First-principles data

The (11-20) surface plane of hexagonal PtGdP (P-6m2) (d_slab = 4.1 Å) was studied in GGA-PBEsol, where its surface energy equals 1.58 J/m2.
Within HSE, the (010) surface plane of monoclinic NiRuMo (P2_1/m) (d_slab = 6.3 Å) (remark: doubtful: it includes the strain energy of another functional's geometry) is found to have a surface energy of 2.75 J/m2.
Within GGA-PBEsol, the (010) surface plane of monoclinic In2HgCu2S5 (Cm) (d_slab = 7.9 Å) is found to have a surface energy of 0.45 J/m2.
Within MACE-MPA-0 (machine-learned potential), the (10-11) surface plane of rhombohedral CoIr2Ti4 (R-3m) (d_slab = 10.9 Å) is found to have a surface energy of 2.07 J/m2.
The (10-11) surface plane of AlB2-type yttrium diboride (d_slab = 6.8 Å) was studied in r2SCAN+D3(BJ), where its surface energy equals 2.13 J/m2.
Within r²SCAN, the (100) surface plane of tetragonal Zr3Se2 (I4/mmm) (d_slab = 3.7 Å) is found to have a surface energy of 1.64 J/m2.
The (110) surface plane of tetragonal CoSc2Mg2 (I4/mmm) (d_slab = 8.8 Å) was studied in PET-OMat-S (machine-learned potential), where its surface energy equals 0.98 J/m2.
Within PET-OMat-S (machine-learned potential), the (11-20) surface of Zn2WMoN4 (P-6m2) (4.3 Å film) is found to have a surface energy of 2.01 J/m2.
The (110) surface plane of tetragonal Ni3Pd (P4/mmm) (d_slab = 5.5 Å) was studied in BLYP+SOC (remark: doubtful: it includes the strain energy of another functional's geometry), where its surface energy equals 1.21 J/m2.
The (101) surface plane of tetragonal Ta3B2 (P4/mbm) (d_slab = 7.2 Å) was studied in HSE12s (remark: doubtful: it includes the strain energy of another functional's geometry), where its surface energy equals 4.02 J/m2.
Within HSE, the (100) surface of Cu8P (I4/mmm) (3.8 Å film) (remark: doubtful: it includes the strain energy of another functional's geometry) is found to have a surface energy of 1.46 J/m2.
The (110) surface plane of tetragonal AuNiTaTi (P4mm) (d_slab = 6.7 Å) was studied in r²SCAN, where its surface energy equals 2.09 J/m2.
The (10-11) surface plane of rhombohedral Sn4Cu2Ni (R-3m) (d_slab = 10.8 Å) was studied in r²SCAN, where its surface energy equals 0.73 J/m2.
Within DFT-LDA, the (110) surface of TiTaCo2 (P4/mmm) (8.0 Å film) (remark: doubtful: it includes the strain energy of another functional's geometry) is found to have a surface energy of 2.80 J/m2.
The (311) surface plane of cubic nickel disilicide (Fm-3m) (d_slab = 9.8 Å) was studied in optPBE-vdW (remark: doubtful: it includes the strain energy of another functional's geometry), where its surface energy equals 1.23 J/m2.
The (100) surface of Al5PAsSb3 (Imm2) (8.4 Å film) was studied in r²SCAN, where its surface energy equals 0.69 J/m2.
Within HSEsol, the (110) surface plane of cubic AgAuMg2 (Fm-3m) (d_slab = 6.9 Å) (remark: doubtful: it includes the strain energy of another functional's geometry) is found to have a surface energy of 1.00 J/m2.
Within GGA-PBEsol, the (100) surface of U2Pd2Sn (P4/mbm) (7.4 Å film) is found to have a surface energy of 1.64 J/m2.
Within AM05, the (101) surface plane of tetragonal ditungsten boride (I4/mcm) (d_slab = 7.2 Å) (remark: doubtful: it includes the strain energy of another functional's geometry) is found to have a surface energy of 3.86 J/m2.
The (001) surface of IrSbTe (P213) (12.8 Å film) was studied in PET-MAD-S 1.6 (machine-learned potential), where its surface energy equals 1.09 J/m2.
Within DFT-LDA, the (11-20) surface plane of trigonal HgGeS (P3m1) (d_slab = 10.7 Å) (remark: doubtful: it includes the strain energy of another functional's geometry) is found to have a surface energy of 0.26 J/m2.
Within MACE-MPA-0 (machine-learned potential), the (110) surface plane of tetragonal Zn5Zr4Hf (P4/mmm) (d_slab = 4.6 Å) is found to have a surface energy of 1.52 J/m2.
The (10-10) surface of SrZn2 (P63/mmc) (10.0 Å film) was studied in r²SCAN, where its surface energy equals 0.57 J/m2.
The (0001) surface plane of hexagonal Pt3V (P6_3/mmc) (d_slab = 8.9 Å) was studied in r²SCAN, where its surface energy equals 1.77 J/m2.
Within PBEsol+D3(BJ), the (100) surface of RbCuCl3 (I4/mcm) (14.1 Å film) (remark: doubtful: it includes the strain energy of another functional's geometry) is found to have a surface energy of 0.33 J/m2.
Within r²SCAN, the (110) surface of WO2 (Fm-3m) (13.8 Å film) is found to have a surface energy of 0.88 J/m2.
The (110) surface of La2Ni2Au (Cmmm) (11.3 Å film) was studied in GGA-PBEsol, where its surface energy equals 1.27 J/m2.
The (10-10) surface plane of trigonal PdRhIr (P-3m1) (d_slab = 9.4 Å) was studied in r²SCAN, where its surface energy equals 2.40 J/m2.
Within r²SCAN, the (110) surface plane of cubic RhTlFr2F6 (Fm-3m) (d_slab = 13.1 Å) is found to have a surface energy of 0.29 J/m2.
Within PET-OMat-S (machine-learned potential), the (100) surface plane of tetragonal MnCs2F2Cl4 (I4/mmm) (d_slab = 13.8 Å) is found to have a surface energy of 0.08 J/m2.
Within HISS+SOC, the (110) surface plane of cubic AlCuIrTi (F-43m) (d_slab = 6.4 Å) (remark: doubtful: it includes the strain energy of another functional's geometry) is found to have a surface energy of 2.00 J/m2.
The (110) surface plane of anatase (titanium dioxide) (d_slab = 6.7 Å) was studied in r²SCAN, where its surface energy equals 1.53 J/m2. In experiments on TiO2 (anatase, I41/amd), the mean surface energy is 0.74 J/m² (anhydrous surface).